{"formula": "TaON", "sg": "Pca21", "xc": "HSE", "E_f [eV atom⁻¹]": -1.97}
{"formula": "Ga₂RuO₅", "sg": "C2/m, monoclinic", "xc": "r²SCAN", "E_f [eV atom⁻¹]": -1.67}
{"formula": "Co₈Sn", "sg": "R3̄, rhombohedral", "xc": "r²SCAN", "E_f [eV atom⁻¹]": 0.10}
{"formula": "Cr₂SnO₅", "sg": "C2/c, monoclinic", "xc": "r2SCAN+U+rVV10", "E_f [eV atom⁻¹]": -2.16}
{"formula": "Ni₂Fe₂O₃(SeO₃)₂", "sg": "P321, trigonal", "xc": "r2SCAN+U+rVV10", "E_f [eV atom⁻¹]": -1.25}
{"formula": "B29P", "sg": "P1", "case": "no spin", "xc": "r²SCAN", "E_f [eV atom⁻¹]": 0.00}
{"formula": "Ba₃Sc₂GeV₂AsO₅", "sg": "I4mm, tetragonal", "xc": "r²SCAN", "E_f [eV atom⁻¹]": -2.45}
{"formula": "YZr2Te3", "sg": "P-62m", "xc": "r2SCAN+rVV10", "E_f [eV atom⁻¹]": -1.18}
{"formula": "Ni₃AlSn", "sg": "P2/m, monoclinic", "xc": "r²SCAN", "E_f [eV atom⁻¹]": -0.38}
{"formula": "InReS₃", "sg": "P1̄, triclinic", "xc": "r2SCAN+rVV10", "E_f [eV atom⁻¹]": -0.54}
{"formula": "wurtzite GaAs", "sg": "P63mc", "xc": "r2SCAN+rVV10", "E_f [eV atom⁻¹]": -0.43, "observed": "GaAs (zincblende, F-43m): formation enthalpy = -74 kJ/mol, or -0.383 eV/atom"}
{"formula": "CaRuInGe2", "sg": "I4/mmm", "xc": "r²SCAN", "E_f [eV atom⁻¹]": -0.36}
{"formula": "Cu₃Al₂₀Sb₂₁", "sg": "P1, triclinic", "xc": "r²SCAN", "E_f [eV atom⁻¹]": -0.20}
{"formula": "MgCdSi", "sg": "P1", "xc": "r²SCAN", "E_f [eV atom⁻¹]": -0.04}
{"formula": "HfF₄ (hafnium fluoride)", "sg": "Fmmm, orthorhombic", "case": "without spin polarization", "xc": "r²SCAN", "E_f [eV atom⁻¹]": -3.98, "observed": "HfF4 (C2/c): formation enthalpy = -1930 kJ/mol (298 K, fluorine bomb calorimetry)"}
{"formula": "ZnAl2Se4", "sg": "I41/a", "xc": "r²SCAN", "E_f [eV atom⁻¹]": -0.94}